Calculated properties

a-SiO₂ (4.1 OH/nm²), reaction O-[C4H12NSi]* + RuCp2 → O-Ru(C5H5)* + [C4H12NSi]C5H5 (RuCp2 = bis(cyclopentadienyl)ruthenium) at a full inhibitor layer of bis(dimethylamino)dimethylsilane (bound by SiMe2(NMe2)2 + H* → SiC4H12N* + C2H7N; 2.1 per nm²), cell footprint 1.45 nm², gas pressure set to 10 Pa; transition-state theory on ωB97M-V//r2SCAN+rVV10 (remark: not checked against measurements; a higher saddle may lie on the way; from a constrained structure, not a true saddle; one patch of a glass that a learned potential made; the slab has a lower form; with estimated vibrations); log10 of the rate constant from the adsorbed state in s⁻¹ at 250 °C: -29.1
clean (0001) facet of Ru, reaction Hhfac → hfac* + H* (by O-H scission; Hhfac = hexafluoroacetylacetone (enol)), cell footprint 1.01 nm², gas pressure set to 10 Pa; transition-state theory on rev-vdW-DF2//r2SCAN+rVV10 (remark: this method missed its lab check on sticking probabilities; with estimated vibrations); log10 of the rate constant from the adsorbed state in s⁻¹ at 250 °C: 7.5
a-Al₂O₃ (7.2 OH/nm²), reaction APTES → C9H22NO3Si* + H* (by N-H scission; APTES = (3-aminopropyl)triethoxysilane), cell footprint 1.11 nm², gas pressure set to 10 Pa; transition-state theory on rev-vdW-DF2//r2SCAN+rVV10 (remark: this method missed its lab check on sticking probabilities; crowded by its periodic images; one patch of a glass that a learned potential made; the slab has a lower form; with estimated vibrations); log10 of the rate constant from the adsorbed state in s⁻¹ at 250 °C: -1.7
a-Si₃N₄ slab terminated by NH₂ (4.3 nm⁻²) and NH (4.3 nm⁻²), reaction [C5H7O2]* + Hf(MeCp)2Me2 → Me* + [C5H7O2]Hf(MeCp)2Me (Hf(MeCp)2Me2 = dimethylbis(methylcyclopentadienyl)hafnium) at a full inhibitor layer of acetylacetone (enol) (bound by Hacac + NH2* → C5H7O2* + NH3; 3.4 per nm²), less one molecule per cell,, cell footprint 1.16 nm², gas pressure set to 10 Pa; transition-state theory on ωB97M-V//r2SCAN+rVV10 (remark: not checked against measurements; from a constrained structure, not a true saddle; its edge-sharing tetrahedra may be unusually reactive; one patch of a glass that a learned potential made; the slab has a lower form; with estimated vibrations); log10 of the rate constant from the adsorbed state in s⁻¹ at 250 °C: -29.5